Computed values

Calculations on an O atom (neighbours In at 2.02 Å (which has 4 O), In at 2.07 Å (5 O), In at 2.19 Å (5 O); 2.58 Å from the defect) at an O vacancy (charge +2; the missing O was bonded to 4 In; nearest metals In at 2.3 Å, In at 2.5 Å, In at 2.6 Å, In at 2.9 Å and In at 3.2 Å) in amorphous mixed oxide of indium, gallium and zinc in the atomic proportions 3:2:1 with LAK on r²SCAN geometries (remark: such values missed their lab check; a learned potential made the glass) yield a quadrupole coupling C_Q of ¹⁷O of 5.70 MHz and a field-gradient asymmetry η of 0.34.